Calculated properties

Within rev-vdW-DF2, B* on Mo(110) with 8.0 pre-adsorbed O* per nm² (cell cross-section 1.12 nm^2) is found to have a shortest B-Mo distance (adsorbate B, surface Mo) of 2.04 angstrom.